Computed values

Y2Ni3Ge (space group P63/mmc) by r2SCAN → Y 4d projected DOS at the Fermi level (states/eV per Y atom) 0.45, Ni 3d projected DOS at the Fermi level (states/eV per Ni atom) 0.49, Ge 4s projected DOS at the Fermi level (states/eV per Ge atom) 0.021, Ge 4p projected DOS at the Fermi level (states/eV per Ge atom) 0.35